ScInO3 in R-3 by DFT (LDA) -> reciprocal of the direction-averaged inverse hole effective mass 1.812 m₀
Sr2Pb2ZrSnTi2O12 in I4mm by WC (remark: doubtful) -> reciprocal of the direction-averaged inverse hole effective mass 1.551 m₀
ordered NaTa0.5Nb0.5O3 in R3 by mBJ (remark: doubtful) -> reciprocal of the direction-averaged inverse hole effective mass 3.810 m₀
CaH2O2 in P-3m1, sheet, 3 layers by GLLB-SC -> reciprocal of the direction-averaged inverse hole effective mass 1.665 m₀
YGa2AlN4 in Pm by DFT-PBEsol (remark: doubtful) -> reciprocal of the direction-averaged inverse hole effective mass 2.774 m₀
ordered Mg0.5Cd0.5S0.25Se0.25Te0.5 in Pmm2 by WC -> reciprocal of the direction-averaged inverse hole effective mass 0.297 m₀
Na4Li2CdBr8 in I4/mmm by PBE+D3(BJ) (remark: doubtful) -> reciprocal of the direction-averaged inverse hole effective mass 1.553 m₀
ordered In0.5Ga0.5Se in R3m by PBE+D3(BJ) -> reciprocal of the direction-averaged inverse hole effective mass 0.129 m₀, isotropic shear modulus μ (Hill approximation) 17.74 GPa, polycrystalline Young's modulus (Hill) 44.32 GPa, c11 76.81 GPa, c12 22.40 GPa
ScAlSe3 in P3m1 by rSCAN -> reciprocal of the direction-averaged inverse hole effective mass 0.502 m₀
Cu2GaAlO4 in Pnnm by revPBE (remark: doubtful) -> reciprocal of the direction-averaged inverse hole effective mass 4.530 m₀
ordered Na2Mg0.5Cd0.5Cl4 in P2/m by DFT (LDA) -> reciprocal of the direction-averaged inverse hole effective mass 1.494 m₀
Ge2BiSb3Te8 in Pm by r2SCAN+rVV10 (remark: doubtful: the gap is so narrow that the bands may be inverted) -> reciprocal of the direction-averaged inverse hole effective mass 0.305 m₀
AsPI6 in R3 by DFT (LDA) -> reciprocal of the direction-averaged inverse hole effective mass 0.819 m₀, isotropic shear modulus μ (Hill approximation) 11.62 GPa, polycrystalline Young's modulus (Hill) 28.91 GPa, ω_max(Γ) of the simulation cell 254.2 1/cm, energy relative to the composition-weighted average of PI3 and AsI3 in their R-3 forms 1.175 meV/atom, Hill-averaged Poisson ratio 0.244
CdGeP2 chalcopyrite by DFT-PBE -> reciprocal of the direction-averaged inverse hole effective mass 0.128 m₀
HfGe2N4 in Fd-3m by vdW-DF-C09 -> reciprocal of the direction-averaged inverse hole effective mass 0.866 m₀
ordered In0.5Ga0.5ScO3 in Cm by DFT-PBE -> reciprocal of the direction-averaged inverse hole effective mass 4.211 m₀
Ga3PAsSb in Cm by DFT-PBEsol -> reciprocal of the direction-averaged inverse hole effective mass 0.074 m₀, isotropic shear modulus μ (Hill approximation) 41.03 GPa, polycrystalline Young's modulus (Hill) 102.2 GPa
Hf2ZrTi2S10 in C2 by PBE+D3(BJ) (remark: doubtful: the gap is so narrow that the bands may be inverted) -> reciprocal of the direction-averaged inverse hole effective mass 0.508 m₀
ZnGa2S4 in R-3m, sheet, 2 layers by revPBE+D3(BJ) -> reciprocal of the direction-averaged inverse hole effective mass 0.607 m₀
ordered Sr0.5Ca0.5ZrO3 in I-42m by DFT-PBE -> reciprocal of the direction-averaged inverse hole effective mass 1.066 m₀
rhombohedral Bi2Se3, freestanding sheet, 2 layers by PBE+D3(BJ) -> reciprocal of the direction-averaged inverse hole effective mass 0.428 m₀
ordered Mg0.25Cd0.25Zn0.5O in P2/m by DFT-PBE (remark: doubtful) -> reciprocal of the direction-averaged inverse hole effective mass 0.702 m₀
TiSiO4 in Cmmm by SCAN -> reciprocal of the direction-averaged inverse hole effective mass 1.698 m₀
thorite (ThSiO4) by DFT-r2SCAN -> reciprocal of the direction-averaged inverse hole effective mass 1.278 m₀
2H-CdI2 in P-3m1, freestanding sheet, 2 layers by PBE+D3(BJ) -> reciprocal of the direction-averaged inverse hole effective mass 0.593 m₀
In3AlGa2N6 in P31m by DFT-PBE -> reciprocal of the direction-averaged inverse hole effective mass 0.221 m₀, isotropic shear modulus μ (Hill approximation) 71.27 GPa, polycrystalline Young's modulus (Hill) 183.3 GPa, ω_max(Γ) of the simulation cell 674.9 1/cm, energy relative to the composition-weighted average of InGaN2 and InAlN2 in their P3m1 forms -1.272 meV/atom, Hill-averaged Poisson ratio 0.286
AgBiMo2O8 in I-4 by DFT-PBEsol (remark: doubtful) -> reciprocal of the direction-averaged inverse hole effective mass 4.708 m₀
LiCuClBr in P3m1 by DFT-PBE (remark: doubtful) -> reciprocal of the direction-averaged inverse hole effective mass 1.241 m₀
YNbO4 in P2/c by BLYP -> reciprocal of the direction-averaged inverse hole effective mass 1.827 m₀
GeSiP2 in Cm by PBE+D3 -> reciprocal of the direction-averaged inverse hole effective mass 0.322 m₀
ordered AlP0.25As0.25Sb0.5 in Cm by MS2 -> reciprocal of the direction-averaged inverse hole effective mass 0.259 m₀
MoSSe in P63mc, freestanding sheet, 1 layer by LDA (VWN) -> reciprocal of the direction-averaged inverse hole effective mass 0.670 m₀